Calculated properties

Calculations on an As dangling bond backed by one each of As, Ga and In, with a SH group added, near the interface of Al2O3 on As-terminated In0.5Ga0.5As(001) (1.3 Å into the In0.5Ga0.5As from interface 2, the lower As-terminated (001) face of In0.5Ga0.5As against Al2O3) with HSE06 (remark: one site in one model; shallow levels aren't counted; a lower structure may be missing; the passivant also bonds to other atoms; a nearby site is lower; a lower state of another sort isn't counted) yield a charge state stable throughout the band gap of In0.5Ga0.5As of 0.00 e.